[DFT-HSE06] PbTcO4Cl (space group Pmn21): theoretical Eg^dir = 3.92 eV, theoretical energy gap including spin-orbit interaction = 3.61 eV, theoretical min. direct gap (incl. SOC) = 3.81 eV
[r2SCAN+rVV10] K4Ag3Cl10 (space group I4/mmm): volume-normalised absorption cross-section of a small spherical particle in water over 400–700 nm = 12 μm²/μm³, volume-normalised absorption cross-section of a small spherical particle in water over 700–1350 nm = 42 μm²/μm³
[r2SCAN+rVV10] rhombohedral B1 Y1 (space group R3̄m): width of the energy range where the principal components of Re ε differ in sign = 0.00 eV, average interband ε₂ between 800 and 2500 nm = 18
[DFT-r2SCAN] CsOsIrP2 (space group I-4m2): minimum Ir–P interatomic distance = 2.33 angstrom, minimum Os–P interatomic distance = 2.33 angstrom, minimum Cs–P interatomic distance = 3.68 angstrom
[r2SCAN shifted to the HSE06 gap] triclinic O12 P4 Pu1 (space group P1̄): refractive index n for 589 nm light polarised at 38° to the c axis = 1.67, refractive index for 589 nm light polarised at an angle of 4° to the a-axis = 1.73, principal refractive index at 589 nm (11° from b) = 1.74
[r2SCAN+U] monoclinic Cr1 I1 O8 S2 (space group C2/m): theoretical energy band gap = 1.9 eV
[DFT-HSE06] monoclinic La1 S6 Tl3 Y2 (space group C2/m): theoretical energy band gap = 2.3 eV
[DFT-r2SCAN] Mg3Rh3Ga2B (space group P-62m): shear modulus = 58.3 GPa, modulus of elasticity = 152 GPa, Poisson's ratio = 0.30, density ρ = 6.97 g/cm3, bulk modulus = 128 GPa, AU = 0.25
[DFT-r2SCAN] SrAgAu (space group P-6m2): average partial charge on strontium by Bader partitioning = 1.43 e, average partial charge on silver by Bader partitioning = -0.46 e, average partial charge on gold by Bader partitioning = -0.97 e
[r2SCAN+rVV10] K2Na2P2S6 (space group C2/m): theoretical energy band gap = 3.4 eV
[DFT-r2SCAN] orthorhombic EuScO₃: main component Vzz of the EFG tensor at Sc = 1.17 ×10²¹ V/m², ηQ(Sc) = 0.12, magnitude of the Sc quadrupole coupling constant = 6.23 MHz, highest zero-field quadrupole resonance frequency of the Sc nuclei = 1.33 MHz
[DFT-r2SCAN] tetragonal Ag1 As2 Y1 (space group P4/nmm): density ρ = 7.02 g/cm3